Formula & Symmetry & Case & Method & Remark & Result \\
\hline
amorphous InGaZnO4 (cooled at 270 K/ps) & - & O atom (bonded to 1 In, 2 Ga and 1 Zn; 2.62 Å from the defect) at an O vacancy holding one H (charge -1; as H on metal; the missing O was bonded to 1 In, 1 Ga and 2 Zn; nearest metals Ga at 1.7 Å, Zn at 1.9 Å, In at 2.1 Å, Zn at 2.2 Å and Zn at 3.4 Å) & HSE06 on r2SCAN geometries & such values missed their lab check; a learned potential made the glass; metals trap two of the electrons, and in HSE06 such forms are almost never as stable as charge +1 & ¹⁷O NMR quadrupolar coupling parameter C_Q -2.99 MHz \\
In-Ga-Zn oxide (amorphous, 1:4:1 metal atomic ratio) & - & O atom (bonded to 1 In, 1 Ga and 1 Zn; 3.62 Å from the defect) at an O vacancy (charge 0; the missing O was bonded to 1 In, 1 Ga and 1 Zn; nearest metals Ga at 1.5 Å, In at 1.8 Å, Zn at 2.5 Å, Ga at 3.3 Å and Ga at 3.5 Å) & HSE06 on r2SCAN geometries & such values missed their lab check; a learned potential made the glass & ¹⁷O NMR quadrupolar coupling parameter C_Q -4.78 MHz \\
MoS$_2$ (2H polytype, P63/mmc) containing 5.8×10²⁰ Re atoms per cm³ on 3.12% of its Mo lattice sites & - & layered bulk, ordered array of neutral dopants, undoped r2SCAN+rVV10 cell & r2SCAN on r2SCAN+rVV10 geometries & not checked against measurements & SOC-induced change in E$_F$ − E$_{CBM}$ (undoped host, rigid-band approximation, same electron concentration) 0.000 eV \\
2H-AlN & - & $\mathrm{V_{Al}}$-$\mathrm{Be_{Al}}$ associate, charge -1, spin 3/2, about Cs symmetry, nucleus: N with 1 Be at 1.76 Å and 2 Al at 1.87 Å, with the most spin & PBEsol on HSE06 geometries & a state with opposed spins is lower; the ground state is unsure & isotropic ¹⁴N hfcc 6.22 MHz; dipolar hyperfine coupling T of ¹⁴N (A∥ = A$_{iso}$ + 2T) 10.4 MHz; ¹⁴N NQCC 4.59 MHz; Voronoi spin population of the atom 0.705 electrons \\
initially bare Ge(100), with buckled dimers (p(2×2)), then modified (added HF: 3.1 per nm²) & - & recoil ejection of F from the surface, kick along the outward normal to the F atom, which has 1 F-Ge bond to the surface and is outermost, 1.28 nm² cell at 0 K & r2SCAN molecular dynamics & not checked against measurements & estimated residual outward kinetic energy of F after escape, for a recoil energy of 5.242 eV 0.13 eV; estimated residual outward kinetic energy of F after escape, for a recoil energy of 7.054 eV 2.06 eV \\
the gas-phase ligand exchange WOF4 + In(CH3)3 → WO(CH3)F3 + In(CH3)2F & - & - & ωB97X-D3(BJ) & - & molar reaction entropy Δ$_r$S at T = 298 K and p = 1 bar 4.0 J/(mol K); ΣZPE(products) − ΣZPE(reactants) 2.8 kJ mol⁻¹ \\
monoclinic HfO$_2$ & - & $\mathrm{Li_{i}}$-$\mathrm{In_{Hf}}$ associate, charge -1, spin 1/2, about C1 symmetry, nucleus: Hf with 7 O at 2.07 to 2.24 Å and 1 Li at 2.53 Å, with the most spin & r2SCAN on HSE06 geometries & this charge is never the stable one & Voronoi spin population of the atom 0.278 electrons \\
α-quartz SiO2 & P3221 & vacancy of O next to a vacancy of O, net spin 0 μB at charge +2 and 1 μB at charge +1 & HSE & one charge is never the lowest (negative U); an unsure charge correction; such values missed their lab check & relaxation energy in charge state +2, from the equilibrium geometry of charge state +1 1.65 eV; HR factor, q = +2, starting at the q = +1 geometry 44; effective phonon energy at charge +2, +2/+1 configuration coordinate 32 meV; relaxation energy in charge state +1, from the equilibrium geometry of charge state +2 1.78 eV; HR factor, q = +1, starting at the q = +2 geometry 37; effective phonon energy at charge +1, +2/+1 configuration coordinate 42 meV \\
C on O's site near the interface of amorphous SiO2 on amorphous InGaZnO4 & - & 1.2 Å into the amorphous SiO2 from interface 1 & r²SCAN & one site in one model; one charge is only metastable; the same calculation in HSE06 missed its lab check & E$_t$ − E$_v$ (0/-1), a-InGaZnO$_4$ 1.92 eV; E$_t$ − E$_v$ (-1/-2), a-InGaZnO$_4$ 3.20 eV \\
amorphous Ga-Zn-O with Ga:Zn = 1:2 & - & O atom (bonded to 1 Ga and 2 Zn; 2.56 Å from the defect) at interstitial H (charge -1; as a hydroxyl; nearest metals Ga at 2.3 Å, Ga at 2.5 Å, Ga at 2.5 Å, Zn at 3.0 Å and Zn at 3.5 Å) & r²SCAN & such values missed their lab check; a learned potential made the glass; metals trap two of the electrons, and in HSE06 such forms are almost never as stable as charge +1 & ¹⁷O NMR quadrupolar coupling parameter C_Q 4.59 MHz; electric field gradient asymmetry parameter 0.69 \\
ordered Hf$_{0.5}$Zr$_{0.5}$O$_2$ & Pc, no. 7 & $\mathrm{H_{i}}$-$\mathrm{V_{O}}$ associate, O site, 2 Hf + 2 Zr neighbours at a mean 2.19 Å, net moment 1 μB at charge 0 and 0 μB at charge -1, metastable form at charge 0 & HSE & one charge is never the lowest (negative U) & ΔQ in the one-dimensional configuration coordinate diagram (0/-1) 2.62 amu^½ Å; ΔR$_{max}$ between charge states 0 and -1 0.74 Å \\
O_i in the interfacial region of SiO$_2$ on Si(110) & - & 1.2 Å on the Si side of interface 2, coordinated by 2 Si at charge 0 and by 2 Si at charge -2 & HSE & one site in one model; one charge is only metastable; its rebonding leaves an atom further out short of a bond; this method missed its lab check; includes rebonding & ΔQ = (Σ m$_i$ ΔR_i²)^½ between charge states 0 and -2 11.6 amu^½ Å \\